{"formula": "MoNbZr", "sg": "No. 156", "xc": "DFT (PBEsol)", "resistivity times mean free path, ρλ (mean over directions) [10⁻¹⁶ Ω m²]": 6.545, "resistivity times mean free path, ρλ (in the basal plane) [10⁻¹⁶ Ω m²]": 6.797, "resistivity times mean free path, ρλ (along c) [10⁻¹⁶ Ω m²]": 6.093, "Poisson's ratio (Hill average)": 0.406, "longitudinal speed of sound in a polycrystal [km/s]": 4.880, "transverse speed of sound in a polycrystal [km/s]": 1.944}
{"formula": "InNbTi2", "sg": "No. 123", "xc": "DFT (PBEsol)", "resistivity times mean free path, ρλ (mean over directions) [10⁻¹⁶ Ω m²]": 9.952, "resistivity times mean free path, ρλ (in the basal plane) [10⁻¹⁶ Ω m²]": 7.997, "resistivity times mean free path, ρλ (along c) [10⁻¹⁶ Ω m²]": 19.47, "Poisson's ratio (Hill average)": 0.303, "longitudinal speed of sound in a polycrystal [km/s]": 5.224, "transverse speed of sound in a polycrystal [km/s]": 2.777}
{"formula": "GaMgPt2", "sg": "No. 139", "xc": "DFT (PBEsol)", "resistivity times mean free path, ρλ (mean over directions) [10⁻¹⁶ Ω m²]": 12.19, "resistivity times mean free path, ρλ (in the basal plane) [10⁻¹⁶ Ω m²]": 20.38, "resistivity times mean free path, ρλ (along c) [10⁻¹⁶ Ω m²]": 6.762, "Poisson's ratio (Hill average)": 0.341, "longitudinal speed of sound in a polycrystal [km/s]": 4.322, "transverse speed of sound in a polycrystal [km/s]": 2.126}
{"formula": "LaPdTe", "sg": "No. 187", "xc": "DFT (PBEsol)", "resistivity times mean free path, ρλ (mean over directions) [10⁻¹⁶ Ω m²]": 16.19, "resistivity times mean free path, ρλ (in the basal plane) [10⁻¹⁶ Ω m²]": 26.64, "resistivity times mean free path, ρλ (along c) [10⁻¹⁶ Ω m²]": 9.070, "Poisson's ratio (Hill average)": 0.292, "longitudinal speed of sound in a polycrystal [km/s]": 4.162, "transverse speed of sound in a polycrystal [km/s]": 2.257}
{"formula": "GaMoN2", "sg": "No. 156", "xc": "DFT (PBEsol)", "resistivity times mean free path, ρλ (mean over directions) [10⁻¹⁶ Ω m²]": 11.38, "resistivity times mean free path, ρλ (in the basal plane) [10⁻¹⁶ Ω m²]": 15.18, "resistivity times mean free path, ρλ (along c) [10⁻¹⁶ Ω m²]": 7.579, "Poisson's ratio (Hill average)": 0.347, "longitudinal speed of sound in a polycrystal [km/s]": 6.765, "transverse speed of sound in a polycrystal [km/s]": 3.277}
{"formula": "NiRuW2", "sg": "No. 139", "xc": "DFT (PBEsol)", "resistivity times mean free path, ρλ (mean over directions) [10⁻¹⁶ Ω m²]": 8.771, "resistivity times mean free path, ρλ (in the basal plane) [10⁻¹⁶ Ω m²]": 8.165, "resistivity times mean free path, ρλ (along c) [10⁻¹⁶ Ω m²]": 10.30, "Poisson's ratio (Hill average)": 0.304, "longitudinal speed of sound in a polycrystal [km/s]": 5.576, "transverse speed of sound in a polycrystal [km/s]": 2.958}
{"formula": "InIr2Ti", "sg": "No. 123", "xc": "DFT (PBEsol)", "resistivity times mean free path, ρλ (mean over directions) [10⁻¹⁶ Ω m²]": 14.44, "resistivity times mean free path, ρλ (in the basal plane) [10⁻¹⁶ Ω m²]": 44.59, "resistivity times mean free path, ρλ (along c) [10⁻¹⁶ Ω m²]": 6.138, "Poisson's ratio (Hill average)": 0.322, "longitudinal speed of sound in a polycrystal [km/s]": 4.911, "transverse speed of sound in a polycrystal [km/s]": 2.517}
{"formula": "AsAuLa", "sg": "No. 156", "xc": "DFT (PBEsol)", "resistivity times mean free path, ρλ (mean over directions) [10⁻¹⁶ Ω m²]": 16.30, "resistivity times mean free path, ρλ (in the basal plane) [10⁻¹⁶ Ω m²]": 18.43, "resistivity times mean free path, ρλ (along c) [10⁻¹⁶ Ω m²]": 13.24, "Poisson's ratio (Hill average)": 0.297, "longitudinal speed of sound in a polycrystal [km/s]": 3.853, "transverse speed of sound in a polycrystal [km/s]": 2.071}
{"formula": "Sc2SiTe", "sg": "No. 160", "xc": "DFT (PBEsol)", "resistivity times mean free path, ρλ (mean over directions) [10⁻¹⁶ Ω m²]": 32.94, "resistivity times mean free path, ρλ (in the basal plane) [10⁻¹⁶ Ω m²]": 35.77, "resistivity times mean free path, ρλ (along c) [10⁻¹⁶ Ω m²]": 28.45, "Poisson's ratio (Hill average)": 0.300, "longitudinal speed of sound in a polycrystal [km/s]": 5.091, "transverse speed of sound in a polycrystal [km/s]": 2.719}
{"formula": "WCuPtNi", "sg": "I-4m2", "xc": "DFT (PBEsol)", "resistivity times mean free path, ρλ (mean over directions) [10⁻¹⁶ Ω m²]": 11.65, "resistivity times mean free path, ρλ (in the basal plane) [10⁻¹⁶ Ω m²]": 9.057, "resistivity times mean free path, ρλ (along c) [10⁻¹⁶ Ω m²]": 27.26, "Poisson's ratio (Hill average)": 0.373, "longitudinal speed of sound in a polycrystal [km/s]": 4.811, "transverse speed of sound in a polycrystal [km/s]": 2.166}
{"formula": "AgZn2Zr", "sg": "No. 123", "xc": "DFT (PBEsol)", "resistivity times mean free path, ρλ (mean over directions) [10⁻¹⁶ Ω m²]": 9.376, "resistivity times mean free path, ρλ (in the basal plane) [10⁻¹⁶ Ω m²]": 8.725, "resistivity times mean free path, ρλ (along c) [10⁻¹⁶ Ω m²]": 11.02, "Poisson's ratio (Hill average)": 0.353}
{"formula": "As2HfLa", "sg": "No. 166", "xc": "DFT (PBEsol)", "resistivity times mean free path, ρλ (mean over directions) [10⁻¹⁶ Ω m²]": 16.83, "resistivity times mean free path, ρλ (in the basal plane) [10⁻¹⁶ Ω m²]": 16.25, "resistivity times mean free path, ρλ (along c) [10⁻¹⁶ Ω m²]": 18.14, "Poisson's ratio (Hill average)": 0.264, "longitudinal speed of sound in a polycrystal [km/s]": 4.566, "transverse speed of sound in a polycrystal [km/s]": 2.586}